| Compound | Space group | Method | Remark | Result |
|---|---|---|---|---|
| Ti5NbC2 | Pm | PET-OMat-S (machine-learned potential) | - | energy of formation -0.42 eV/atom |
| TaRu₃O₈ | R3̄ | SevenNet-0 (machine-learned potential) | without LO-TO splitting | top optical phonon 669 cm-1 |